Computed values

A (11-20)-oriented surface of rhombohedral K4ZnP2 (R-3m, No. 166) (thickness t = 14.1 Å) was studied in MACE-MPA-0 (machine-learned potential), where its surface energy per unit area equals 0.30 J m-2.
Within PBE, monoclinic HfZrTi2O8 (Pm, No. 6) is found to have a unit-cell parameter a of 6.238 Å, a unit-cell parameter b of 3.896 Å and a lattice parameter c of 9.380 Å.
Within PBE, the (10-10) surface of NiCdSn2 (P-3m1) (3.7 Å film) (remark: doubtful: it includes the strain energy of another functional's geometry) is found to have a surface energy per unit area of 0.65 J m-2.
monoclinic Li4GeSiS6 (Cm, No. 8) was studied in PBEsol, where its CBM effective mass equals 0.76 m₀.
Within r2SCAN, a neutral Zr interstitial in ZrO2 (P42/nmc) (24-atom cell) is found to have a maximum change in position of a host atom of 0.191 Å.
Within PBEsol+D3(BJ), the (0001) surface of corundum-type In2O3 (R-3c) (9.8 Å film) is found to have a calculated electronic band gap of 1.29 eV. Measurements on bulk In2O3 (corundum (α), R-3c) find an optical gap of 3.7 eV.
Within PBE, a (111)-oriented surface of L12 Ag3Au (Pm-3m, No. 221) (thickness t = 7.0 Å) (remark: doubtful) is found to have a DOS within ~0.2 eV of EF of 0.469 states/eV per atom.
Within PBE, monoclinic GeSiO4 (C2, No. 5) (remark: doubtful) is found to have a harmonic mean of the directional hole effective masses of 4.988 m₀.
Within HSE06@PBE, a (100)-oriented surface of rutile SnO2 (thickness t = 7.2 Å) is found to have an EA of 6.15 eV. Experimentally, SnO2 (P42/mnm) has an electron affinity of 4.8 eV.
In2Ga2SSe3 (P3m1) was studied in PET-OMat-S+D3(BJ) (machine-learned potential), where its bulk modulus B equals 30 GPa.
Within LDA, a neutral H interstitial in tetragonal PbTiO3 (P4mm) (30-atom cell) (remark: doubtful) is found to have a net spin magnetisation per cell of 0.000 Bohr magnetons and a largest local spin magnetic moment μ_spin of 0.000 Bohr magnetons.
A 2D form of graphite (C) (P63/mmc, No. 194) (3-layer stack) was studied in rev-vdW-DF2, where its mean nearest-neighbour distance equals 1.423 Å, its out-of-plane distance between the outermost atoms equals 6.700 Å and its average spacing between adjacent layers equals 3.350 Å.